Within RPBE//r2SCAN+rVV10, the etch step (*Ge)3GeF + H2O(g) → (*Ge)3Ge(OH) + HF(g) (H2O replacing F) on (111) surface of germanium with one F atop every top-layer Ge atom (1.25 nm² cell) (remark: r2SCAN+rVV10 missed its lab check on barriers) is found to have an intrinsic activation energy (relative to the adsorbed reactant) of 0.63 eV, a ΔETS (relative to the separated reactants) of 0.66 eV, an activation energy of the reverse reaction, measured from the adsorbed products of 0.42 eV and an overall activation energy with desorption included, taken as the largest climb from any state to a later one of 0.66 eV.
Within ωB97M-V//r2SCAN+rVV10 with a CCSD(T) cluster correction, the reaction O-Sb(NMe2)2* + H2O + H2O → O-Sb(NMe2)(OH)* + HNMe2 + H2O (co-reactant's ligand exchange; following O-H* + Sb(NMe2)3 → O-Sb(NMe2)2* + HNMe2; the grafted Sb is bonded to one O of the surface) on α-cristobalite SiO2(101) surface with a single-silanol density of 4.9 nm⁻² (1.63 nm² cell) (remark: r2SCAN+rVV10 missed its lab check on barriers) is found to have an activation barrier from the adsorbed state of 0.63 eV, an energy of the transition state above the separated reactants of -0.43 eV, a reverse reaction barrier relative to the adsorbed product state of 0.58 eV and an overall reaction barrier, maximum energy rise from any state to a subsequent state, including product desorption of 0.96 eV.
The reaction GeCl4(g) → GeCl3* + Cl* (dissociative adsorption) at two top atoms that face each other across a trough (bare Si and bare Si) on Si(110) surface with its remaining dangling bonds terminated by H (1.25 nm² cell) was studied in r2SCAN+rVV10 (remark: this method missed its lab check on barriers), where its activation barrier from the adsorbed state equals 0.03 eV, its energy of the transition state above the separated reactants equals -0.33 eV, its reverse activation energy equals 2.61 eV and its overall barrier height, largest energy difference between any state and a later, higher one equals 0.03 eV.
The etch step (*N)2(*NH)Si(OH) + HF(g) + HF(g) → (*N)(*NH)SiF(OH) + *NH + HF(g) (HF breaking the Si-N back bond (to *N), with a second HF as the proton's relay) on β-Si3N4(0001) with 6.0 OH and 6.0 NH per nm² (1.50 nm² cell) was studied in HSE06-D3(BJ)//r2SCAN+rVV10 with a CCSD(T) cluster correction (remark: r2SCAN+rVV10 missed its lab check on barriers; a higher saddle may lie on the way; the saddle may be that of another motion; the surface is metastable, as it has a lower form), where its energy barrier from the adsorbed reactants to the transition state equals 1.34 eV, its ΔETS vs. isolated reactants equals 0.37 eV and its activation energy of the reverse reaction starting from the adsorbed products equals 0.80 eV.
Within RPBE//r2SCAN+rVV10, the reaction NH3 → NH2* + H* (dissociative adsorption) on bare monoclinic HfO2(-111) (1.31 nm² cell) (remark: r2SCAN+rVV10 missed its lab check on barriers) is found to have an Ea (from the adsorbed state) of 0.73 eV, a ΔETS (vs. separated reactants) of -0.05 eV and a reverse activation energy of 0.05 eV.
Within r2SCAN+rVV10, the reaction S-S + H2 → S-H + H-S of one molecule with one S-S bond in GeS2 (amorphous) (mean over 2 typical bonds) (remark: barely checked against measurements; a learned potential made the glass; probably about 0.2 eV too low, to judge by coupled cluster on molecules; many such bonds gave no path) is found to have a reaction barrier measured from the molecule's most stable state beside the bond of 2.03 eV.